Simulation summary

a-Si3N4 with 4.3 NH2/nm² and 4.3 NH/nm², surface N atom (bonded to 3 Si; 3.0 Å below the surface's top heavy atom; one of 11 alike); r2SCAN on r2SCAN+rVV10 geometries (remark: one small patch, and a learned potential made the glass; the surface is metastable, as it has a lower form); Bader charge of N (ground state): -2.29 e; Bader charge of N (with the core hole, counting its charge): -1.71 e; range of the initial-state N 1s shifts over the like atoms (highest less lowest): 0.90 eV
AlN(10-10), with one NH2 on each top Al and one H on each top N, surface N atom (bonded to 2 H and Al, and to Al of the adsorbate; donating 2 H bonds to N; level with the adsorbate-free surface's top heavy atom) beside the adsorbed product of the step N-H* + AlCl3 → N-AlCl2* + HCl, coverage 1.08 per nm²; r2SCAN on r2SCAN+rVV10 geometries (remark: the product may have lower forms); Bader charge of N (ground state): -1.76 e; Bader charge of N (with the core hole, counting its charge): -1.51 e
a-SiO2 with OH coverage of 4.1 nm⁻², N atom (bonded to 3 C; one of 2 alike) of intact adsorbed 1,3-dimethylimidazol-2-ylidene, 0.69 nm⁻² coverage; r2SCAN on r2SCAN+rVV10 geometries (remark: one small patch, and a learned potential made the glass; the surface is metastable, as it has a lower form; at best metastable, as a reacted form is lower); Bader charge of N (ground state): -1.32 e; Bader charge of N (with the core hole, counting its charge): -1.21 e; adsorbate's gain of Bader electrons with the core hole (which overstates the charge transfer): 0.14